Simulation summary

r2SCAN meta-GGA predicts that a (11-20)-oriented surface of rhombohedral GeSb2Se4 [R-3m, no. 166] (3.9 Å thick film) (remark: doubtful: it includes the strain energy of another functional's geometry) has a surface energy of -0.19 J/m2.
r2SCAN meta-GGA predicts that the (11-20) surface of CdMgTe2 [P3m1] (9.1 Å film) has an ionization potential of 5.93 eV.
vdW-DF-cx gives a sheet of In2SeS [Cm] (2 layers) an electron affinity of 4.55 eV.
PBE0@PBE gives rhombohedral Bi2Se3 [R-3m] a calculated smallest direct gap of 1.264 eV. Experiment gives Bi2Se3 (R-3m) a band gap of 0.27 eV (tetradymite, 298 K).
DFT (PBEsol) predicts that a (100) thin film of RhCo (thickness ≈ 8 Å, indexed as {0001} in the underlying hexagonal cell, Ni substituted for the outermost Co) has a calculated band gap of 0.00 eV.
DFT-LDA gives orthorhombic Lu2Fe3NiB4C2 [C222, no. 21] a density of states within about 0.4 eV of the Fermi level of 0.601 states/eV per atom, a spin polarisation near the Fermi level of -43.70 %, a largest spin moment on one atom of 1.384 μB and an energy of mixing from LuNi2B2C and LuFe2B2C in the I4/mmm structure of 9.707 meV/atom.
SevenNet-l3i5 (machine-learned potential) predicts that a neutral O vacancy (12-fold site) in LaYO3 [P3m1] (30-atom cell, from the pure elements) has a formation energy of 6.55 eV.
DFT (PBEsol) gives a 2D slab of BiScSeTe2 an ionization potential of 5.39 eV.
DFT (PBE) gives a (10-10)-oriented surface of hexagonal ordered Si0.5Sn0.5 [P63mc, no. 186] (film thickness: 7.4 Å, termination: H) a distance between the film's outermost nuclei other than H of 4.856 Å and a shortest distance between two atoms other than H of 2.606 Å.
revPBE gives a 2D slab of trigonal MoSSe [P-3m1, no. 164] (2 monolayers) an ionization potential of 5.61 eV.
DFT (PBE) gives a neutral S vacancy defect (VS) in rhombohedral CdPbSSe [R3m, no. 160] (28-atom cell, chemical potentials of the pure elements) (remark: doubtful: it includes the strain energy of another functional's geometry) a formation energy of 1.91 eV.
PBE+U gives orthorhombic Cu2SeSO8 [Amm2, no. 38] a hole mass (harmonic mean over directions) of 1.548 m_e and a largest spin moment on one atom of 0.752 μB.